First-principles data

post-perovskite MgGeO3 (space group Cmcm), -0.5% biaxial strain in the (001) plane / optB88-vdW / direction-averaged hole mass mh (harmonic mean): 1.716 m₀
Nb₂Ta₅ (space group I4/mmm) / rMS-RPBEl / average DOS within approximately ±0.2 eV of the Fermi level: 1.371 states/eV per atom